Calculated properties

Calculations on C3Si5Ge8 in R3m with PET-OMAD-S (machine-learned potential) yield a Hill shear modulus of 55.60 GPa, a polycrystalline Young's modulus (Hill) of 139.5 GPa, an elastic constant C$_{11}$ of 162.6 GPa, an elastic constant C$_{12}$ of 49.86 GPa, an elastic constant C$_{13}$ of 54.73 GPa and an elastic constant C$_{33}$ of 215.4 GPa.
Calculations on ordered Ta$_{0.5}$Nb$_{0.5}$As$_{0.5}$P$_{0.5}$ in Imm2, No. 44 with rSCAN yield a V/N of 16.6 Å³ per atom.
Calculations on GaB3N4 in P-43m with PBEsol yield an average ε$_∞$ of 4.994, a direction-averaged n(0) of 2.235 and a refractive index difference n$_e$ − n$_o$ of 0.000.
With r2SCAN, we obtain for pyrite-type PtP2 in Pa-3 a calculated band gap E$_g$ of 1.32 eV.